Computed values

[HSE06] wurtzite GaN (P6_3mc), complex of Sn substituting for Ga and a H interstitial (Sn_Ga–H_i), charge +1, spin 1/2, about Cs symmetry, nucleus: Ga with 4 N at 1.93 to 1.96 Å, 3.23 Å from the atom with the most spin, mean of 2 alike (remark: this charge is never the stable one; the isotropic part lacks core polarization): isotropic ⁶⁹Ga hyperfine coupling a = -12.1 MHz, axial ⁶⁹Ga hyperfine coupling b (A∥ = a + 2b) = -0.45 MHz